First-principles data

compound, space group, case, method, remark, result
monoclinic Ag4Cu2Ni3, Cm, -, DFT (r2SCAN), -, net magnetic moment μ 0.11 μB per atom
monoclinic FePt (iron platinum), C2/m, "(100)-oriented surface, film thickness 13.0 Å", vdW-DF2, -, vacuum work function 5.02 eV
(110)-oriented tetragonal WPd2Ag surface, P4/mmm, film thickness 7.9 Å, hybrid DFT (HSE06), -, calculated bandgap 0.00 eV
La (lanthanum), -, "(0001)-oriented slab, roughly 15 Å in thickness, outermost La sites occupied by Ca", DFT (LDA), -, mean density of states in a window of roughly ±0.2 eV centred on EF 2.302 states/eV per atom
trigonal Zr2N2Te, P-3m1, "neutral vacant N site, pure-element reservoirs, 30-atom supercell", DFT (LDA), doubtful: it includes the strain energy of another functional's geometry, formation enthalpy 3.62 eV
(110)-oriented orthorhombic NbW surface, Amm2, film thickness 8.3 Å, rev-vdW-DF2, -, calculated bandgap 0.00 eV
scheelite-type YVO4, I41/a, -, DFT (r2SCAN), -, enthalpy of formation -3.28 eV/atom
orthorhombic AgCoF4, Cmmm, "Sn substituting for Co, 1 out of 4", hybrid DFT (HSE06), "not the ground state; doubtful: the run may have ended in a false, metastable or unconverged electronic or spin state", calculated widest gap in the density of states around EF 1.166 eV; calculated energy gap between occupied and unoccupied states 0.000 eV
(100)-oriented tetragonal YZrGe surface, P4/nmm, film thickness 8.3 Å, DFT-PBEsol, -, surface energy per unit area 1.61 J m⁻²
orthorhombic ordered BaSe0.5Te0.5, Pmmn, -, hybrid DFT (HSE06), -, volume per atom 40.1 Å^3/atom
TiSn3S7Se, R3m, "neutral S vacancy (site 1 of 3), 24-atom cell", DFT (r2SCAN), -, average nearest-neighbor outward relaxation at the defect site 0.155 Å; largest displacement of a host atom 0.502 Å
PdCu4Ni2, P-1, -, MACE-MPA-0 (machine-learned potential), -, enthalpy of formation 0.00 eV/atom
NaIn2I3, Immm, -, DFT-PBEsol, -, enthalpy of formation -0.83 eV/atom
(110)-oriented orthorhombic ordered Zr0.5Ti0.5Si2 surface, Pmma, film thickness 7.6 Å, DFT (r2SCAN), -, mean density of states in a window of roughly ±0.2 eV centred on EF 0.335 states/eV per atom
(010)-oriented monoclinic Zr2NiCu surface, P21/m, film thickness 4.1 Å, DFT (r2SCAN), -, mean density of states in a window of roughly ±0.2 eV centred on EF 0.704 states/eV per atom
tetragonal Fe7Co, I4/mmm, -, hybrid DFT (HSE06), -, mean density of states in a window of roughly ±0.2 eV centred on EF 0.418 states/eV per atom; spin polarisation of the electronic states near the Fermi level -53.24 %; largest atomic spin magnetic moment 3.017 μ_B
tetragonal PdGa4Al, I4/mcm, "neutral antisite Ga on the Pd sublattice, supercell of 24 atoms", mBEEF, doubtful, mean density of states in a window of roughly ±0.4 eV centred on EF 0.287 states/eV per atom
tetragonal ThNCl (thorium nitride chloride), P4/nmm, "(100)-oriented surface, film thickness 12.1 Å", hybrid DFT (HSE06), -, surface energy per unit area 0.90 J m⁻²
benitoite-type BaSi4O9, -, "Be substituting for Si (4-fold site), 1 out of 8", DFT (r2SCAN), -, substitution energy E_sub 5.43 eV
(010)-oriented monoclinic SrYAuSe3 surface, P21/m, film thickness 6.1 Å, GAM, doubtful: it includes the strain energy of another functional's geometry, surface energy per unit area 0.58 J m⁻²
ZrTiCu, -, "(110)-oriented slab, roughly 9 Å in thickness, outermost Cu sites occupied by Ag", HISS, -, net magnetic moment μ 0.40 μB per atom
(010)-oriented monoclinic Ga3Al2As3Sb2 surface, Cm, film thickness 4.1 Å, hybrid DFT (HSE06), -, calculated Eg (direct) 2.209 eV
K6O2Se, P-31m, -, hybrid DFT (HSE06), -, calculated bandgap 1.94 eV
rhombohedral Y2CI2, R-3m, -, TPSSh, -, calculated bandgap 1.04 eV
orthorhombic ordered Sn0.125Ge0.625Si0.25, Pmm2, "neutral vacant Sn site, pure-element reservoirs, 32-atom supercell", DFT (r2SCAN), -, formation enthalpy 2.95 eV
trigonal ordered Cd0.5Zn0.5Te, P3m1, "vanadium substituting for Zn, 1 out of 9", DFT-PBEsol, -, total magnetization of the cell 2.961 μ_B; largest atomic spin magnetic moment 2.463 μ_B
RbB2NbO6, Pmn21, "Mo substituting for Nb, 1 in 4", vdW-DF, -, total magnetization of the cell 1 μ_B; largest atomic spin magnetic moment 0.772 μ_B
Pd2AgCuIn, R3m, "(11-20) surface, 8.7 Å film", HSEsol, doubtful: it includes the strain energy of another functional's geometry, surface energy per unit area 0.70 J m⁻²
monoclinic FrAu3Se2, C2/m, -, DFT-PBEsol, -, volume per atom 30.3 Å^3/atom
tetragonal Mg2Pd9In, P4/mmm, -, r2SCAN+D3(BJ), -, mean density of states in a window of roughly ±0.4 eV centred on EF 0.783 states/eV per atom
rhombohedral Ti5In2N3, R-3m, "Bi substituting for In, 1 out of 8", r2SCAN+D3(BJ), -, mean density of states in a window of roughly ±0.4 eV centred on EF 0.521 states/eV per atom
HfTi4N5, I4/mmm, "Bi substituting for Hf, 1 in 5", DFT (LDA), -, mean density of states in a window of roughly ±0.4 eV centred on EF 0.431 states/eV per atom